compound & symmetry & lab value & theory & formation energy [eV/atom] \\
\hline
monoclinic Cs₃CuWS₅ & P2₁/m, #11 & - & r2SCAN+rVV10 & -1.08 \\
orthorhombic MgCdZnTeO₆ & Pna2₁, #33 & - & r2SCAN+rVV10 & -1.74 \\
CaIrO3 & Pnma & - & r2SCAN meta-GGA & -1.83 \\
alpha-Mg₃Sb₂ & - & formation enthalpy -68 kcal/mol & r2SCANh & -0.53 \\
hexagonal TaNb₂N₃ & P6̄m2, #187 & - & DFT (PBEsol) & -1.33 \\
monoclinic CuSi₂O₅ & C2/m, #12 & - & r2SCAN+U+rVV10 & -2.46 \\
monoclinic AlWO₄ & P2₁/c, #14 & - & r2SCAN+U & -2.67 \\
triclinic KMo₂O₄ & P1̄, #2 & - & r2SCAN meta-GGA & -2.04 \\